{"formula": "amorphous SiO2 with 4.1 OH/nm²", "case": "(1-ethyl-1,4-cyclohexadiene)(ethylbenzene)ruthenium adsorbed on a full inhibitor layer of acetic acid (bound by AcOH + OH* → C2H3O2* + H2O; 3.4 per nm²), 1.45 nm² cell", "xc": "transition-state theory on optB88-vdW//r2SCAN+rVV10", "remark": "not checked against measurements; one patch of a glass that a learned potential made; the slab has a lower form; with estimated vibrations", "Arrhenius activation energy of molecular desorption (250 °C) [eV]": 0.96, "log10 of the rate constant of molecular desorption in s⁻¹ (150 °C)": 7.6, "log10 of the rate constant of molecular desorption in s⁻¹ (250 °C)": 9.8, "log10 of the rate constant of molecular desorption in s⁻¹ (350 °C)": 11.3}
{"formula": "AlN(0001) slab in which three of every four top aluminum atoms carry NH2 and the fourth carries NH3", "case": "bis(ethylcyclopentadienyl)ruthenium adsorbed, 1.00 nm² cell", "xc": "transition-state theory on rev-vdW-DF2//r2SCAN+rVV10", "remark": "not checked against measurements; crowded by its periodic images; the polar slab has an unscreened field", "Arrhenius activation energy of molecular desorption (250 °C) [eV]": 0.60, "log10 of the rate constant of molecular desorption in s⁻¹ (150 °C)": 10.1, "log10 of the rate constant of molecular desorption in s⁻¹ (250 °C)": 11.5, "log10 of the rate constant of molecular desorption in s⁻¹ (350 °C)": 12.5, "log10 of the rate constant of molecular desorption in s⁻¹ (450 °C)": 13.1}
{"formula": "amorphous Si3N4 film surface with NH2 and NH site densities of 4.3 and 4.3 nm⁻², respectively", "case": "pyrrole adsorbed, 1.16 nm² cell", "xc": "transition-state theory on HSE06-D3(BJ)//r2SCAN+rVV10", "remark": "not checked against measurements; one patch of a glass that a learned potential made; the slab has a lower form", "Arrhenius activation energy of molecular desorption (250 °C) [eV]": 0.75, "log10 of the rate constant of molecular desorption in s⁻¹ (150 °C)": 7.2, "log10 of the rate constant of molecular desorption in s⁻¹ (250 °C)": 8.9, "log10 of the rate constant of molecular desorption in s⁻¹ (350 °C)": 10.1, "log10 of the rate constant of molecular desorption in s⁻¹ (450 °C)": 10.9}
{"formula": "amorphous Al2O3 with 7.2 OH/nm²", "case": "MoCl5 adsorbed on a full inhibitor layer of benzotriazole (bound by benzotriazole + OH* → C6H4N3* + H2O; 3.6 per nm²), less one molecule per cell,, 1.11 nm² cell", "xc": "transition-state theory on HSE06-D3(BJ)//r2SCAN+rVV10", "remark": "not checked against measurements; one patch of a glass that a learned potential made; the slab has a lower form; with estimated vibrations", "Arrhenius activation energy of molecular desorption (400 °C) [eV]": 1.49, "log10 of the rate constant of molecular desorption in s⁻¹ (250 °C)": 4.5, "log10 of the rate constant of molecular desorption in s⁻¹ (400 °C)": 7.7, "log10 of the rate constant of molecular desorption in s⁻¹ (550 °C)": 9.7}
{"formula": "hydroxylated monoclinic ZrO2 (-111) surface with a bridging OH density of 4.5 nm⁻²", "case": "HfCl4 adsorbed on a full inhibitor layer of (dimethylamino)trimethylsilane (bound by SiMe3(NMe2) + H* → SiC3H9* + C2H7N; 3.0 per nm²), less one molecule per cell,, 1.33 nm² cell", "xc": "transition-state theory on ωB97M-V//r2SCAN+rVV10", "remark": "not checked against measurements; with estimated vibrations", "Arrhenius activation energy of molecular desorption (250 °C) [eV]": 2.49, "log10 of the rate constant of molecular desorption in s⁻¹ (150 °C)": -12.4, "log10 of the rate constant of molecular desorption in s⁻¹ (250 °C)": -6.7, "log10 of the rate constant of molecular desorption in s⁻¹ (350 °C)": -2.8}
{"formula": "clean W(110) surface", "case": "trimethylaluminium adsorbed on a full inhibitor layer of acetic acid (bound by AcOH → C2H3O2* + ½ H2; 7.4 per nm²), 1.48 nm² cell", "xc": "transition-state theory on optB88-vdW//r2SCAN+rVV10", "remark": "not checked against measurements; with estimated vibrations", "Arrhenius activation energy of molecular desorption (250 °C) [eV]": 1.25, "log10 of the rate constant of molecular desorption in s⁻¹ (150 °C)": 4.3, "log10 of the rate constant of molecular desorption in s⁻¹ (250 °C)": 7.2, "log10 of the rate constant of molecular desorption in s⁻¹ (350 °C)": 9.1}
{"formula": "bare Cu(111)", "case": "bis(cyclopentadienyl)ruthenium adsorbed on a full inhibitor layer of acetylacetone (enol) (bound by Hacac → C5H7O2* + ½ H2; 2.7 per nm²), 1.48 nm² cell", "xc": "transition-state theory on r2SCAN+rVV10", "remark": "not checked against measurements; the inhibitors move aside, over an unknown barrier; with estimated vibrations", "Arrhenius activation energy of molecular desorption (250 °C) [eV]": 0.47, "log10 of the prefactor of molecular desorption in s⁻¹ (250 °C)": 16.3, "log10 of the rate constant of molecular desorption in s⁻¹ (150 °C)": 10.6, "log10 of the rate constant of molecular desorption in s⁻¹ (250 °C)": 11.7, "log10 of the rate constant of molecular desorption in s⁻¹ (350 °C)": 12.4}
{"formula": "amorphous Ta2O5 with 4.7 OH per nm²", "case": "MoOCl4 adsorbed, 1.27 nm² cell", "xc": "transition-state theory on rev-vdW-DF2//r2SCAN+rVV10", "remark": "not checked against measurements; includes a surface proton's move; one patch of a glass that a learned potential made; the slab has a lower form", "Arrhenius activation energy of molecular desorption (250 °C) [eV]": 1.34, "log10 of the rate constant of molecular desorption in s⁻¹ (150 °C)": 1.4, "log10 of the rate constant of molecular desorption in s⁻¹ (250 °C)": 4.5, "log10 of the rate constant of molecular desorption in s⁻¹ (350 °C)": 6.6, "log10 of the rate constant of molecular desorption in s⁻¹ (450 °C)": 8.0}
{"formula": "bare Ru(0001)", "case": "HfCl4 adsorbed on a full inhibitor layer of diethyl sulfide (bound by Et2S → C2H5S* + C2H5*; 2.5 per nm²), 1.57 nm² cell", "xc": "transition-state theory on optB88-vdW//r2SCAN+rVV10", "remark": "not checked against measurements; the inhibitors move aside, over an unknown barrier; with estimated vibrations", "Arrhenius activation energy of molecular desorption (250 °C) [eV]": 1.51, "log10 of the rate constant of molecular desorption in s⁻¹ (150 °C)": -0.4, "log10 of the rate constant of molecular desorption in s⁻¹ (250 °C)": 3.1, "log10 of the rate constant of molecular desorption in s⁻¹ (350 °C)": 5.4}
{"formula": "clean Mo(110) surface", "case": "MoO2Cl2 adsorbed on a full inhibitor layer of benzotriazole (bound by benzotriazole → C6H5N3*; 2.0 per nm²), 1.54 nm² cell", "xc": "transition-state theory on rev-vdW-DF2//r2SCAN+rVV10", "remark": "not checked against measurements; with estimated vibrations", "Arrhenius activation energy of molecular desorption (400 °C) [eV]": 2.62, "log10 of the rate constant of molecular desorption in s⁻¹ (250 °C)": -7.1, "log10 of the rate constant of molecular desorption in s⁻¹ (400 °C)": -1.4, "log10 of the rate constant of molecular desorption in s⁻¹ (550 °C)": 2.1}
{"formula": "amorphous HfO2 with 6.7 OH/nm²", "case": "MoO2Cl2 adsorbed on a full inhibitor layer of aniline (bound by aniline + OH* → C6H6N* + H2O; 4.2 per nm²), less one molecule per cell,, 1.19 nm² cell", "xc": "transition-state theory on HSE06-D3(BJ)//r2SCAN+rVV10", "remark": "not checked against measurements; one patch of a glass that a learned potential made; the adsorbed precursor has a lower state, perhaps behind a barrier; with estimated vibrations", "Arrhenius activation energy of molecular desorption (400 °C) [eV]": 1.27, "log10 of the rate constant of molecular desorption in s⁻¹ (250 °C)": 6.0, "log10 of the rate constant of molecular desorption in s⁻¹ (400 °C)": 8.8, "log10 of the rate constant of molecular desorption in s⁻¹ (550 °C)": 10.5}
{"formula": "clean C54-TiSi2(001) surface", "case": "MoO2Cl2 adsorbed on a full inhibitor layer of acetic acid (bound by AcOH → C2H3O2* + H*; 3.2 per nm²), less one molecule per cell,, 1.57 nm² cell", "xc": "transition-state theory on rev-vdW-DF2//r2SCAN+rVV10", "remark": "not checked against measurements; its electronic state is in doubt; the slab has a lower form; with estimated vibrations", "Arrhenius activation energy of molecular desorption (400 °C) [eV]": 2.60, "log10 of the rate constant of molecular desorption in s⁻¹ (250 °C)": -7.2, "log10 of the rate constant of molecular desorption in s⁻¹ (400 °C)": -1.6, "log10 of the rate constant of molecular desorption in s⁻¹ (550 °C)": 1.9}
{"formula": "amorphous WO3 with 4.1 OH/nm² (model of the native oxide on W)", "case": "HfCl4 adsorbed, 1.46 nm² cell", "xc": "transition-state theory on optB88-vdW//r2SCAN+rVV10", "remark": "not checked against measurements; one patch of a glass that a learned potential made", "Arrhenius activation energy of molecular desorption (250 °C) [eV]": 1.13, "log10 of the rate constant of molecular desorption in s⁻¹ (150 °C)": 3.8, "log10 of the rate constant of molecular desorption in s⁻¹ (250 °C)": 6.4, "log10 of the rate constant of molecular desorption in s⁻¹ (350 °C)": 8.1, "log10 of the rate constant of molecular desorption in s⁻¹ (450 °C)": 9.4}
{"formula": "clean TiN(100)", "case": "bis(cyclopentadienyl)ruthenium adsorbed on a full inhibitor layer of butanethiol (bound by BuSH → C4H9S* + ½ H2; 5.6 per nm²), 1.78 nm² cell", "xc": "transition-state theory on optB88-vdW//r2SCAN+rVV10", "remark": "not checked against measurements; the reference layer relaxed to a lower form; with estimated vibrations", "Arrhenius activation energy of molecular desorption (250 °C) [eV]": 0.46, "log10 of the rate constant of molecular desorption in s⁻¹ (150 °C)": 10.7, "log10 of the rate constant of molecular desorption in s⁻¹ (250 °C)": 11.8, "log10 of the rate constant of molecular desorption in s⁻¹ (350 °C)": 12.5}